{"compound": "monoclinic WO3 (tungstic oxide)", "space_group": "P2_1/c", "system": "Mn atom occupying a W lattice site", "method": "r²SCAN", "remark": "this charge state isn't settled", "net atomic charge of Mn from Bader analysis, defect charge state +1 [e]": 2.02}
{"compound": "tetragonal InAlP2 (indium aluminum phosphide)", "space_group": "P-4m2", "system": "Mn atom occupying an In lattice site", "method": "r²SCAN", "net atomic charge of Mn from Bader analysis, defect charge state +1 [e]": 1.01, "net atomic charge of Mn from Bader analysis, defect charge state 0 [e]": 1.03, "net atomic charge of Mn from Bader analysis, defect charge state -1 [e]": 1.02}